ordered Hf₀.₇₅Zr₀.₂₅Se₂ (P1̄); r2SCAN+D3(BJ); harmonic average of the effective mass of holes over crystal directions 0.325 mₑ; E − E(C2/m ordering) -0.037 meV/atom
Ca₃P₂ (calcium phosphide) (P3̄m1), uniaxially strained by +1% along [112̄0]; GLLB-SC; harmonic average of the effective mass of holes over crystal directions 0.523 mₑ
β-Si3N4 (P63/m), -0.5% biaxial strain in the (0001) plane; GFN1-xTB (tight binding); harmonic average of the effective mass of holes over crystal directions 1.656 mₑ; elastic strain energy 0.720 meV/atom; average in-plane stress (tensile positive) -2.056 GPa
CaPbZrTiO₆ (Pmm2); DFT-PBE; harmonic average of the effective mass of holes over crystal directions 0.525 mₑ
PbCd₂F₆ (I4/mmm); DFT-PBEsol; harmonic average of the effective mass of holes over crystal directions 3.803 mₑ
BeAl₂P₂S (P6̄m2), in the BeSc₂P₂S lattice; rSCAN (remark: doubtful); harmonic average of the effective mass of holes over crystal directions 0.432 mₑ
ordered Ba₀.₅Ca₀.₅F₂ (P4/mmm), under biaxial strain of +3% in the (001) plane; DFT-r2SCAN (remark: doubtful); harmonic average of the effective mass of holes over crystal directions 2.585 mₑ
ordered InSe₀.₇₅S₀.₂₅ (P3m1); r2SCAN+D4; harmonic average of the effective mass of holes over crystal directions 0.214 mₑ
Ba₃ZrTi₂O₉ (Amm2); WC; harmonic average of the effective mass of holes over crystal directions 1.450 mₑ
tetragonal strontium zirconate, [110] axis strained by -3%, remaining dimensions unchanged; DFT-PBE (remark: doubtful); harmonic average of the effective mass of holes over crystal directions 0.773 mₑ
ordered Sn₀.₇₅Si₀.₂₅SSe (P3̄m1); r2SCAN+D3(BJ); harmonic average of the effective mass of holes over crystal directions 0.522 mₑ
ordered AgAl₀.₅In₀.₅Te₂ (I4̄); PBEsol+D3(BJ); harmonic average of the effective mass of holes over crystal directions 0.175 mₑ
PbMg₂I₆ (R3m), uniaxially strained by -2.4% along [0001]; PBE+D3(BJ); harmonic average of the effective mass of holes over crystal directions 1.082 mₑ; elastic strain energy 1.397 meV/atom; uniaxial stress (tension positive) -0.530 GPa
Sc₂Al₃B₃N₈ (Pm); DFT-r2SCAN; harmonic average of the effective mass of holes over crystal directions 1.318 mₑ
ordered Y₃Sc₀.₅In₀.₅N₄ (P2/m), under biaxial strain of +1% in the (001) plane; optB88-vdW; harmonic average of the effective mass of holes over crystal directions 0.439 mₑ; elastic strain energy 3.251 meV/atom; average in-plane stress (tensile positive) 3.615 GPa
ordered Sn₀.₅Si₀.₅O₂ (P2₁), in the GeSiO₄ lattice; DFT-PBE; harmonic average of the effective mass of holes over crystal directions 2.212 mₑ